Calculated properties

[r²SCAN] Sn3GeSi2 [Cm], neutral Sn-site vacancy (site 3 of 6), 36-atom cell, from the pure elements (remark: doubtful): formation energy = 2.11 eV
[r²SCAN] CaY2Au2CuIn3 [Cm], Pd substituting for Au, 1 in 6: density of states within about 0.4 eV of the Fermi level = 0.462 states/eV per atom
[PET-OMAD-S (machine-learned potential)] SrMg5Se5S [Cm]: formation energy = -1.40 eV per atom
[MS-B86bl] Ga3Ru2Ca [Cmcm], Au atom occupying a Ru lattice site, 1 in 8: density of states within about 0.4 eV of the Fermi level = 0.528 states/eV per atom
[GGA-PBEsol] Cu2Ni3 [R-3m], (10-11) facet, 8.5 Å film: work function = 4.81 eV
[LDA] B2 AlCo, Ni atom occupying a Co lattice site, 1 in 16: density of states within about 0.4 eV of the Fermi level = 0.538 states/eV per atom
[r²SCAN] U2N2Te [P-3m1], neutral U-site vacancy, 30-atom cell, from the pure elements (remark: doubtful: it includes the strain energy of another functional's geometry): formation energy = 4.50 eV
[r²SCAN] Al5CuTi4 [P3m1], neutral Al-site vacancy (site 4 of 5), 40-atom cell: density of states within about 0.4 eV of the Fermi level = 0.741 states/eV per atom
[GGA-PBEsol] NaMoO3F [P21/m], (010) surface, 7.4 Å film: surface energy = 0.31 J/m²
[HSE] AlMnCrTi [F-43m] (remark: doubtful: it includes the strain energy of another functional's geometry): formation energy = 0.00 eV per atom
[LDA] Y2CoZn [Fm-3m], Cu substituting for Co, 1 in 8 (remark: doubtful: it includes the strain energy of another functional's geometry): substitution energy = -0.48 eV
[r²SCAN] Al3P2As [P-4m2], neutral antisite Al on the As sublattice, 48-atom cell: mean outward shift of the defect site's first shell of neighbours = 0.118 Å, largest shift of a host atom = 0.139 Å
[r²SCAN] Ta3Nb4Mn [P4/mmm], (110) surface, 4.5 Å film: mean distance to the nearest neighbour = 2.685 Å, distance between the film's outermost nuclei = 2.333 Å, shortest distance between two atoms = 2.626 Å
[r²SCAN] AgAuSc [I4mm], (110) facet, 12.4 Å film: surface energy = 1.22 J/m²
[LDA] Ga3AgCa2Ge4 [P-4m2], Cu atom occupying an Ag lattice site, 25% Cu: density of states within about 0.4 eV of the Fermi level = 0.303 states/eV per atom
[DD-r2SCANH] NaICl2 [R-3m], neutral antisite I on the Na sublattice, 28-atom cell: net spin moment of the cell = 2 μB, largest spin moment on one atom = 1.090 μB
[HSE] CuLi5O4 [C2/m], (100) facet, 4.5 Å film: theoretical band gap = 2.69 eV
[LDA] Sr5Au2Sn5 [C2/m], neutral Sr-on-Sn antisite (8-fold site), 36-atom cell (remark: doubtful: a label or description may not fit the structure that was computed): density of states within about 0.4 eV of the Fermi level = 0.511 states/eV per atom
[HSEsol] V2CGe [P63/mmc], (11-20) surface, 5.9 Å film: work function = 4.20 eV
[HSE03] AlPdSr2 [R3m], (11-20) facet, 8.7 Å film (remark: doubtful): density of states within about 0.2 eV of the Fermi level = 0.858 states/eV per atom
[r²SCAN] Rh5V4 [I4/mmm]: lattice constant a = 8.046 Å, lattice constant c = 3.766 Å, density = 9.784 g/cm³, mean distance to the nearest neighbour = 2.603 Å, shortest distance between two atoms = 2.585 Å
[GAM] Cu3Ni3Co [R3m], (11-20) facet, 6.2 Å film: work function = 4.25 eV
[GGA-PBEsol] CoAl6Ge2 [P-62m], (10-10) surface, 11.5 Å film: work function = 4.10 eV
[evGW0@r2SCAN] AlCsCl4 [Pnma], neutral Al-site vacancy, 24-atom cell (remark: doubtful: the cell, or its vacuum, may be too small for this result): theoretical widest gap near the Fermi level = 4.886 eV, theoretical gap between filled and empty levels = 4.886 eV
[optB88-vdW] SnS2 [I-42d]: theoretical smallest direct gap = 1.954 eV; vs experiment: SnS2 (CdI2 type (C6), P-3m1): smallest direct gap 2.88 eV (direct transition, optical absorption)
[r2SCAN+D3(BJ)] 1T-TaS2, Ni atom occupying a Ta lattice site, 1 in 9 (remark: doubtful): substitution energy = 2.33 eV
[r²SCAN] A15 CoV3: lattice constant a = 4.616 Å; vs experiment: a = 4.675 Å (cubic)
[HSE] In3Ru [P42/mnm], (100) facet, 10.5 Å film: work function = 3.99 eV
[MS0] CrTa3 [P4/mmm], (110) facet, 4.5 Å film: work function = 4.51 eV
[r2SCAN+rVV10] gamma-AlTi: density of states within about 0.4 eV of the Fermi level = 0.820 states/eV per atom
[N12] InPt4Pd4 [I4/mmm]: formation energy = -0.23 eV per atom
[SCAN+rVV10] YFeF6 [C2/m] (remark: doubtful): hole mass (harmonic mean over directions) = 3.874 m_e